DFT results

compound, space group, theory, D(E) averaged from about 0.2 eV below to about 0.2 eV above E_F [states/eV per atom], Hill shear modulus [GPa], VRH Young's modulus [GPa], stiffness matrix element C11 [GPa], stiffness matrix element C12 [GPa], stiffness matrix element C13 [GPa]
Al5RhTa2, P4/mmm, r2SCAN, 0.547, 82.97, 211.4, 236.6, 143.5, 99.53